Simulation summary

1. amorphous Na$_2$Si$_2$O$_5$ network, reaction Na-O + H2O → Na-OH + H-O of one molecule with one Na-O bond, single typical site, bond length 2.33 Å, first shell of target Na: 5 O, of leaving O: 1 Si and 3 Na, angles to the bond at O: 94°, 101°, 113°: r2SCAN+rVV10 (remark: this method missed its lab check on reaction energies; a learned potential made the glass; other bonds change too; the search is unsure in glasses with a metal; the attacked bond doesn't fully break) ΔE$_{rxn}$ (vs. free molecule + empty glass, negative = favourable) 0.38 eV
2. a-Si$_3$N$_4$ with 4.3 NH$_2$/nm² and 4.3 NH/nm², reaction [C2H3O2]* + Ti(NMe2)4 → NMe2* + [C2H3O2]Ti(NMe2)3 (Ti(NMe2)4 = tetrakis(dimethylamido)titanium) at a full inhibitor layer of acetic acid (bound by AcOH + NH2* → C2H3O2* + NH3; 4.3 per nm²), less one molecule per cell,, at a gas pressure of 10 Pa, in a 1.16 nm² simulation cell: transition-state theory on optB88-vdW//r2SCAN+rVV10 (remark: not checked against measurements; its edge-sharing tetrahedra may be unusually reactive; one patch of a glass that a learned potential made; the slab has a lower form; with estimated vibrations) log10 of the forward rate constant from the adsorbed state (s⁻¹) at 250 °C -15.9
3. dehydrated a-SiO$_2$ surface carrying free OH groups (1.4 per nm²) alongside strained, exposed Si atoms, N atom (bonded to 2 C and Si) of intact adsorbed SiMe2(NMe2)2, at a coverage of 0.69/nm²: HSE06 ΔSCF on r2SCAN+rVV10 geometries (remark: not checked against measurements; one small patch, and a learned potential made the glass; the surface is metastable, as it has a lower form) ΔE$_b$(N 1s) vs. N bound to 2 C and one Si in gaseous (CH3)2Si[N(CH3)2]2 1.39 eV
4. amorphous form of InGaZnO$_4$, O atom (bonded to 2 In and 1 Ga; 3.93 Å from the defect) at an O vacancy holding one H (charge -1; as H on metal; the missing O was bonded to 1 Ga and 2 Zn; nearest metals Zn at 1.9 Å, Ga at 2.0 Å, Zn at 2.1 Å, Ga at 2.6 Å and Zn at 2.9 Å): HSE06 on r2SCAN geometries (remark: such values missed their lab check; a learned potential made the glass; metals trap two of the electrons, and in HSE06 such forms are almost never as stable as charge +1; includes a lasting rearrangement of the glass) ¹⁷O QCC (C_Q) 5.91 MHz